Computed values

We ran LAK on r2SCAN geometries on Se-doped GaP (F-43m, 3.9×10²⁰ cm⁻³, 1.56% of P sites substituted) (neutral dopants on a regular lattice, r2SCAN cell of the dopant-free crystal, SOC off) (remark: not checked against measurements; the sampled k-points may miss some valleys) and found that its penetration of the Fermi level into the conduction band is 0.132 eV.

When a C atom (in CH3Al; bonded to 3 H and Al) of the adsorbed product of the step O-H* + O-AlMe2* → (O)2AlMe* + CH4 (earlier: AlMe3 monomer binds at O-H and loses Me as CH4) on hydroxylated hexagonal La2O3(0001) with a surface OH concentration of 10.0 × 10¹⁴ cm⁻² (surface coverage 0.83 nm⁻²) is calculated with HSE06 ΔSCF on r2SCAN+rVV10 geometries (remark: not checked against measurements; one of several forms of this termination; the surface is metastable, as it has a lower form; the product may have lower forms; a little less sure, as it converged slowly), the C 1s binding energy shift relative to C bonded to 3 H and Al in gas-phase trimethylaluminum is -2.16 eV.

When Tc substituting for Al (TcAl) in aluminum nitride AlN (charge +1, spin 1/2, about Cs symmetry, nucleus: Al with 4 N at 1.86 to 1.92 Å, 3.14 Å from the atom with the most spin, mean of 2 alike) is calculated with r2SCAN on HSE06 geometries (remark: the isotropic part lacks core polarization), the a_iso(²⁷Al) is 8.88 MHz and the ²⁷Al dipolar hyperfine coupling b (A∥ = a_iso + 2b) is 1.26 MHz.

We ran HSE06 on the N-vacancy pair (NS–VS) in 2H-MoS2 [P63/mmc, no. 194] (2H polytype, at the measured lattice, charge 0, Cs but nearly C3v symmetry, local vibrational mode: the 3rd highest of 3) (remark: may lie within the host's longitudinal optical band) and found that its harmonic frequency is 502 cm^-1.

When gaseous YPhCl2 (name: dichloro(phenyl)yttrium) is calculated with ωB97M-V//ωB97X-D3(BJ), the Y 5s component of the MO hosting the attached electron after anion rearrangement is 42 %, the Y 4d component of the MO hosting the attached electron after anion rearrangement is 33 %, the attached-electron orbital fraction outside the space of occupied free-atom shells at the rearranged anion geometry is 22 % and the root-mean-square radius of the orbital occupied by the excess electron in the rearranged anion is 2.2 Å.

We ran RPBE on r2SCAN geometries on vanadium diffusion by exchange with a vacancy in intermetallic Ni2Al3 [P-3m1, no. 164] (substitutional on the Al site, paired with V_Al) (remark: not checked against measurements; an upper bound; activation energies built on it missed their lab check) and found that its migration energy in the (001) plane is 0.61 eV, its upper bound on the migration barrier for three-dimensional diffusion is 0.89 eV and its E_saddle,max (solute hops) − E_min (solute–vacancy pair) is 0.59 eV.

When the transition state of the gas-phase protolysis W(NH2)2Cl4 + NH3 → W(NH2)3Cl3 + HCl (singlet path, step 2 of 2) is calculated with ωB97X-D3(BJ), the tungsten–chlorine distance for the bond that the reaction cleaves is 4.07 Å, the W-Cl MBO (bond broken on reaction) is 0.07, the hydrogen–nitrogen distance for the bond that the reaction cleaves is 1.42 Å, the H-N MBO (bond broken on reaction) is 0.29, the r_W–N (bond formed during the reaction) is 2.05 Å and the Mayer bond order of the W–N bond formed in the reaction is 0.90.

We ran r2SCAN on r2SCAN+rVV10 geometries on a C atom (bonded to 3 H and N; C-N 1.46 Å) of intact adsorbed Hf(NEtMe)4 on Ru(0001) slab with an ordered (2×2) overlayer of O adatoms in threefold hcp positions (¼ monolayer) (surface coverage 0.57 nm⁻²) (remark: the hole is probably overscreened in this small cell; a charge-transfer final state, so the main line may lie higher) and found that its C Bader charge (core-hole state, incl. hole charge) is -0.77 e and its screening electrons gained by the adsorbate with the core hole (Bader count, which overstates charge transfer) is 0.52.

We ran HSE06 on r2SCAN geometries on an O atom (bonded to 1 In, 1 Ga and 1 Zn; 2.78 Å from the defect) at an O vacancy holding two H (charge 0; as two H on metals; the missing O was bonded to 2 In and 1 Zn; nearest metals Zn at 2.0 Å, In at 2.1 Å, Zn at 2.9 Å, In at 3.1 Å and Zn at 3.4 Å) in amorphous phase of In-Ga-Zn-O with 2:1:2 cation stoichiometry (remark: such values missed their lab check; a learned potential made the glass; includes a lasting rearrangement of the glass) and found that its oxygen-17 quadrupolar coupling C_Q is 4.41 MHz.

We ran r²SCAN on an In atom (neighbours O at 2.11, 2.19, 2.19, 2.26, 2.29 and 2.35 Å; nearest metal Ga at 3.12 Å; 4.2 Å from the defect) at an O vacancy with one H 3.7 Å away (charge 0; as H on metal; the missing O was bonded to 1 In and 2 Ga; the metals nearest to the vacant site are In at 1.7 Å, Ga at 1.8 Å, In at 2.7 Å, Ga at 2.8 Å and Ga at 3.2 Å) in amorphous In-Ga-Zn oxide (In:Ga:Zn = 1:2:1) (remark: not checked against measurements; a learned potential made the glass; it may ionize in a larger cell; this method's Ga and In couplings were 30 to 70% too small in two measured radicals; the isotropic part lacks core polarization; this form is never the stable one in HSE06) and found that its A_iso(¹¹⁵In) is 165 MHz, its A_min(¹¹⁵In) (hyperfine principal value of smallest magnitude) is 162 MHz, its principal ¹¹⁵In hyperfine coupling constant of intermediate magnitude is 162 MHz and its largest-magnitude principal value of the ¹¹⁵In hyperfine tensor is 170 MHz.

We ran LAK + defect scattering theory on an added Ti atom in Al3Ti [I4/mmm] (having taken the site of one Al, which it pushed off, D022 structure) (remark: not checked against measurements; a host atom left its site as it relaxed) and found that its orientationally averaged specific residual resistivity (dilute limit) is 31.8 μΩ cm per at.%.

When cyclopentadiene dehydrogenation (CpH* → (Cp)* + H*) on Rh(100) is calculated with optB88-vdW//rev-vdW-DF2 (remark: not checked against measurements), the reaction energy at infinite separation of the adsorbed species is -0.69 eV.

When a struck N lattice atom in BN [F-43m, no. 216] (E_PKA = 29.7 eV, one run, T = 0 K, 184 atoms, CN = 4 (B), initial velocity ≈3° off [110] and 33° off the PKA→bonded neighbor vector, impact parameter b = 0.1 Å to N 2.5 Å ahead) is calculated with HSE06 on r2SCAN geometries (remark: not checked against measurements), the trajectory's peak potential energy above that of the defect-free crystal is 24.37 eV.

When an O atom (bonded to H and C, and to Ga of the surface; donating 2 H bonds to O) of intact adsorbed MeOH on hydroxyl-terminated beta-Ga2O3 (010) surface carrying 5.8 OH/nm² at terminal sites and 5.8 OH/nm² at bridging sites (surface coverage 0.73 nm⁻²) is calculated with HSE06 ΔSCF on r2SCAN+rVV10 geometries (remark: its lab check passed, but had no case like this), the binding energy Eb of the oxygen 1s level with respect to the vacuum level of the surface without adsorbates (calibrated to one measured line) is 538.72 eV and the oxygen 1s core-electron binding energy shift (ΔCEBE) from the same level in the substrate is 2.97 eV.

We ran rev-vdW-DF2 on Ta((CH3)3CN)(HN(CH3)2)(NH) adsorbed on N-terminated ε-TaN(10-11) and found that its minimum adsorbate–surface Ta–N distance is 2.15 Å, its shortest Ta_ads–Ta_surf distance is 2.79 Å, its minimum adsorbate–surface N–Ta distance is 2.09 Å, its longest intra-adsorbate C-C bond length is 1.54 Å, its d_max(Ta-N) within the adsorbate is 2.26 Å and its r(C–N) within the adsorbate is 1.48 Å.

When an H atom (of a hydroxyl; nearest O at 0.969 and 2.77 Å; its O has Ga at 1.93 Å (which has 4 O), Zn at 2.07 Å (4 O), Zn at 2.31 Å (5 O)) at interstitial H (charge +1; as a hydroxyl; nearest metals Ga at 2.5 Å, Zn at 2.6 Å, Zn at 2.9 Å, Zn at 2.9 Å and Zn at 3.0 Å) in amorphous Ga-Zn-O with Ga:Zn = 1:5 is calculated with HSE06 on r2SCAN geometries (remark: such values missed their lab check, which had only other elements; a learned potential made the glass), the NQCC C_Q for ²H is 0.295 MHz and the quadrupole asymmetry parameter η is 0.04.

When interstitial F near the interface of amorphous HfO2 on amorphous In3GaZn2O8 (0.6 Å into the amorphous HfO2 from interface 2, bonded to 1 Hf at charge +1, bonded to 2 Hf at charge -1, Fermi level at the VBM of amorphous In3GaZn2O8, against F2 molecules) is calculated with r²SCAN (remark: one site in one model; includes a wider rearrangement of the stack; not converged with the cell's size; not checked against measurements), the defect formation energy E_f for q = 0 is -1.40 eV and the defect formation energy E_f for q = -1 is -0.99 eV.

When an interstitial Cl atom (Cl_i) in indium aluminum phosphide InAlP2 [P-4m2, no. 115] is calculated with r2SCAN with HSE06 band edges (remark: a lower state may be missing), the maximum stable charge state is 1 e and the q_min (lowest stable charge state) is -1 e.

We ran rev-vdW-DF2 on an ordered monolayer of the phosphonic acid C2H7O3P (R-PO(OH)2 → RPO3H* + H*, R = ethyl, H* on a surface anion) on bare rutile SnO2(110) (remark: this kind of calculation missed its lab check; sensitive to the slab's thickness; at one density or more, not every molecule is bonded to the surface; at one density or more, a proton has passed between the heads, so the equation gives their average form; at one density or more, protons moved, so the layer isn't quite the equation's product) and found that its coverage Γ of lowest E per molecule (tested at 2.33, 3.11 and 4.66) is 2.33 molecules/nm².

When the reaction Ni(CH2CHCH2)(Cp)* → Ni(cyclo[CCHCHCHCH])(CH2CHCH2)* + H* on Ni-terminated δ-Ni2Si(100) (axes b < a < c) precovered with 2.9 N(CH3)2 per nm² (surface cell area 1.05 nm²) is calculated with r2SCAN+rVV10//rev-vdW-DF2 (remark: the same calculation in rev-vdW-DF2 missed its lab check on clean surfaces' barriers; the layer rearranges into a higher form than its reference, and a lower one may exist; an adsorbate's ring lies on the surface, and has nearly left its metal), the reaction barrier measured from the adsorbed reactant is 0.88 eV.

When AbC/AbC-stacked HfSSe over SnS2 (Se, Hf and S planes from the bottom up) (stacking sequence read from the bottom up, capital letters denote anions, lattice-matched by strain) is calculated with HSE06-D3(BJ) on r2SCAN+rVV10 geometries (remark: not checked against measurements), the ΔV (top vacuum − bottom vacuum) is 53.8 mV.

When zinc blende GaN with Be on 25% of the cation sites and Hf on 25% of the cation sites (stress-free, one quasi-random Ga24Be12Hf12N48 cell) is calculated with r2SCAN+rVV10, the average Bader charge of Ga is 1.60 e, the average Bader charge of Hf is 2.30 e, the average Bader charge of Be is 1.73 e and the average Bader charge of N is -1.81 e.

When SiMe3(NMe2) adsorbed on Si(111), with one F on each top Si atom (coverage 0.87 per nm², intact) is calculated with r2SCAN+rVV10 (remark: the gap nearly closes, so it's sensitive to the cell and method; an idealized termination), the smallest interatomic distance between non-bonded adsorbate H and surface F atoms is 2.53 Å.

When HNMe2 adsorbed on fluorinated α-Al2O3(0001), with 5.1 terminal F and 5.1 bridging F per nm² (adsorbed without dissociation, 0.73/nm²) is calculated with r2SCAN+rVV10 (remark: not checked against measurements; a bond of the surface opens), the binding energy to the surface (negative if bound) is -1.95 eV.

We ran LAK on r2SCAN geometries on a Zn atom (bonded to 4 O; 3.55 Å from the defect) at an O vacancy holding two H (charge +2; as one H on metal and a hydroxyl; the missing O was bonded to 4 Zn; nearest metals Zn at 1.7 Å, Zn at 2.0 Å, Zn at 2.2 Å, Zn at 2.6 Å and In at 3.1 Å) in amorphous In-Zn-O with In:Zn = 1:5 (remark: such values missed their lab check; a learned potential made the glass; includes a lasting rearrangement of the glass) and found that its ⁶⁷Zn C_Q is -52.2 MHz.

We ran r2SCAN+rVV10 on the reaction Si2Cl6(g) → SiCl3* + SiCl3* (dissociative adsorption) at two bonded surface atoms (bare Ge and bare Ge) on otherwise H-covered Ge(110) (1.36 nm² cell) (remark: not checked against measurements) and found that its energy of adsorption before reaction, with negative values for bound states is -0.44 eV and its reaction energy from separated reactants to product is -1.51 eV.

When the reaction N-TiBr3* + NH3 → N-TiBr2(NH2)* + HBr (co-reactant's ligand exchange; following N-H* + TiBr4 → N-TiBr3* + HBr; the grafted Ti is bonded to one N and two NH of the surface) on TiN(111) terminated by a full NH layer at the next N lattice sites (0.93 nm² surface cell) is calculated with r2SCAN+rVV10 (remark: not checked against measurements), the energy of adsorption before reaction, with negative values for bound states is -0.71 eV, the reaction energy ΔE, separated reactants → separated products is 1.22 eV, the reaction energy ΔE, separated reactants → separated products, at the most favorable site found is 0.99 eV, the reaction energy to the adsorbed product state, referenced to the separated reactants, before desorption is 0.94 eV and the desorption energy of the volatile product is 0.28 eV.

We ran rev-vdW-DF2 on Cl on Se's site beside a vacancy of Se across the layer in free-standing monolayer 2H-MoSe2 (remark: a lower bound, as the guest's own compounds aren't counted; not checked against measurements) and found that its formation energy at q = 0 under molybdenum-rich conditions with Cl2 gas as the chlorine source is 0.92 eV and its formation energy at q = 0 under selenium-rich conditions with Cl2 gas as the chlorine source is 2.77 eV.

We ran harmonic transition-state theory on RPBE//rev-vdW-DF2 on the reaction Hf(N(CH3)2)3(NH)* → Hf(N(CH3)2)2(NH)* + N(CH3)2* on Hf/N-terminated HfN(100) and found that its log10(k1/s⁻¹), forward step, T = 200 °C is 2.8, its log10(k1/s⁻¹), forward step, T = 300 °C is 4.6, its log10(k1/s⁻¹), forward step, T = 400 °C is 5.8 and its common logarithm of the rate constant of the back reaction in s⁻¹ per site, at 300 °C and unit coverages is 8.6.

We ran r2SCAN+rVV10 on Ag substituting for In (AgIn) in indium antimonide InSb (remark: the spin is unsure) and found that its unpaired electron count at charge 0 is 0.0, its unpaired electron count at charge -1 is 1, its unpaired electron count at charge -2 is 0.0 and its on-site magnetic moment of Ag in the -1 charge state, integrated over the PAW sphere is 0.05 Bohr magnetons.

When an N vacancy near the interface of SiO2 on Si3N4 (model 2) (4.9 Å into the amorphous Si3N4 from interface 2, at a site bonded to 3 Si) is calculated with HISS (remark: one site in one model; its rebonding leaves an atom further out short of a bond; the same calculation in HSE06 missed its lab check), the (+3/+1) charge transition level above the VBM of amorphous Si3N4 is 1.72 eV.

We ran rev-vdW-DF2//r2SCAN+rVV10 on the etch step (*C)3Si• + CHF3(g) → (*C)3SiF + CHF2(g) (the dangling bond taking F from CHF3) on H-terminated 4H-SiC(0001) (one H per surface Si atom) (0.98 nm² surface cell) (remark: r2SCAN+rVV10 missed its lab check on barriers; on the hexagonally stacked one of this polytype's two terraces; semilocal DFT tends to lower or remove radicals' barriers) and found that its intrinsic activation barrier (referenced to the adsorbed reactants) is 0.78 eV, its E(TS) − E(separated reactants) is 0.65 eV, its activation energy of the reverse reaction starting from the adsorbed products is 1.82 eV and its maximum energy increase from any state to any later state along the reaction path, counting desorption is 0.78 eV.